Simulation summary

| formula | case | theory | remark | dissociation energy for release of a free S atom, E_F = E_VBM of a-In3GaZn2O8 [eV] |
|---|---|---|---|---|
| V_O with added S near the a-HfO2/a-In3GaZn2O8 interface | 0.1 angstroms inside the HfO2 (amorphous) from interface 1 | r²SCAN | one site in one model; a lower state of another sort isn't counted; a lower structure may be missing; includes a wider rearrangement of the stack; not checked against measurements | 3.83 |